HfO2/SiO2 on Si(001), O atom (bonded to 3 Hf at 2.04 to 2.18 Å; 2.2 Å from the defect's centre; 2.9 Å into the amorphous HfO2 from the SiO2/HfO2 interface nearest the channel's upper face) at an O vacancy (charge +2; 1.1 Å into the amorphous HfO2 from the SiO2/HfO2 interface nearest the channel's upper face) in a stack
functional: HSE06 ΔSCF
remark: atoms' shifts narrowly missed their lab check; one small model of the interface; includes a wider rearrangement of the stack; a final state kept from drawing electrons into an empty level
O 1s BE shift vs. the same atom without the defect: 0.82 eV

the reaction CHC(O)CCHO* + O* → CC(O)CCHO* + OH* on Ir(100)
functional: r2SCAN+rVV10//rev-vdW-DF2
remark: the same calculation in rev-vdW-DF2 missed its lab check; a lower minimum lies just before the saddle
activation energy relative to the separately adsorbed reactants: 0.76 eV

clean anatase TiO2(101), reaction Ti* + Hacnac(g) → Ti(acnac)* + H* (on O) (acnac = 4-iminopent-2-en-2-olate) at a top Ti atom (originally bonded to 5 O), 1.55 nm² cell
functional: r2SCAN+rVV10
remark: not checked against measurements; a state may be metastable
reaction energy ΔE for taking up the ligand: -1.44 eV

amorphous InGaZnO_x (In/Ga/Zn molar ratio 3/1/1), In atom (bonded to 6 O; 3.88 Å from the defect) at an O vacancy holding one H (charge -1; as H on metal; the missing O was bonded to 2 In and 2 Zn; nearest metals Zn at 1.7 Å, In at 1.9 Å, Zn at 2.2 Å, In at 2.4 Å and Zn at 3.3 Å)
functional: DFT-r2SCAN
remark: such values missed their lab check, which had only other elements; a learned potential made the glass; it may ionize in a larger cell; metals trap two of the electrons, and in HSE06 such forms are almost never as stable as charge +1
¹¹⁵In C_Q: 234 MHz
EFG asymmetry parameter η: 0.65